Calculated properties

crystal & case & functional & cleavage energy [J/m²] \\
\hline
rhombohedral Sb$_2$Se$_3$ & sheet, 3-layer & PET-MAD-S 1.6+D3(BJ) (machine-learned potential) & 0.37 \\